Calculated properties

- Al7BN8 in Cm, no. 8, Er substitutional on Al (Er_Al), ordered alloy, Wyckoff 4b, NN: 4 N, d_avg = 1.90 Å, Δμ_i = 0 vs. pure elements: rev-vdW-DF2 with HSE06 band edges (remark: not converged with the cell's size; the guest's 4f shell is frozen; not checked against measurements) formation energy ΔE_f with the Fermi level at the center of the bandgap 1.39 eV, thermodynamically stable charge state at E_F = E_VBM + E_g/2 0.00 e
- InAl3As4 in P-43m, P on As's site, an ordered alloy, with the pure elements as reservoirs: r2SCAN with HSE06 band edges (remark: not checked against measurements) formation energy ΔE_f with the Fermi level at the center of the bandgap -0.13 eV, thermodynamically stable charge state at E_F = E_VBM + E_g/2 0.00 e